Simulation summary

GGA-PBE run on hexagonal tantalum disilicide (remark: doubtful: it includes the strain energy of another functional's geometry) finished: energy relative to the P6222 structure = -0.01 meV/atom
GGA-PBE run on silicon diselenide (P4₂/mnm) finished: energy relative to the P6222 structure = 133.0 meV/atom
GGA-PBE run on silica (I4₁/amd) finished: energy relative to the P6222 structure = 229.9 meV/atom
GGA-PBE run on titanium dioxide (P3₂21) finished: energy relative to the P6222 structure = 0.00 meV/atom
LDA run on carbon dioxide (P4₂/mnm) finished: energy relative to the P6222 structure = 765.4 meV/atom
GGA-PBE run on rutile germanium dioxide finished: energy relative to the P6222 structure = -71.05 meV/atom
r²SCAN run on WSi2 (P6/mmm) (remark: doubtful: it includes the strain energy of another functional's geometry) finished: energy relative to the P6222 structure = 656.7 meV/atom
LDA run on cadmium fluoride (P4₂/mnm) (remark: doubtful: it includes the strain energy of another functional's geometry) finished: energy relative to the P6222 structure = -329.3 meV/atom
GGA-PBE run on anatase-type SnO2 (I41/amd) finished: energy relative to the P6222 structure = -406.4 meV/atom
PET-MAD-S 1.6 (machine-learned potential) run on C11b molybdenum disilicide finished: energy relative to the P6222 structure = -32.03 meV/atom
GGA-PBEsol run on xenotime-type lutetium phosphate finished: energy relative to the P6222 structure = -63.70 meV/atom